In7P2Sb5 (Cm, no. 8), neutral vacant P site (Va_P) (site 1 of 2), 42-atom cell by r2SCAN → calculated highest occupied to lowest unoccupied eigenvalue gap 0.000 eV
2H-AlCuO2 (P63/mmc, no. 194), Ta atom occupying a Cu lattice site (Ta_Cu), 25% Ta by r2SCAN0 → calculated highest occupied to lowest unoccupied eigenvalue gap 0.000 eV, net spin magnetic moment per cell 0.056 Bohr magnetons, maximum local spin moment 0.035 Bohr magnetons
Sb4Te3 (R-3m, no. 166), Ru atom occupying a Sb lattice site (Ru_Sb) (6-fold site), 1 in 16 by PBEsol → calculated highest occupied to lowest unoccupied eigenvalue gap 0.000 eV
TaTe3 (P21/m), neutral Te vacancy (site 5 of 6), 32-atom cell by HSE06+D3(BJ) (remark: doubtful: the moment doesn't fit the electron count, so bands are partly filled on this k-mesh) → calculated highest occupied to lowest unoccupied eigenvalue gap 0.000 eV, net spin magnetic moment per cell 1 Bohr magnetons, maximum local spin moment 0.268 Bohr magnetons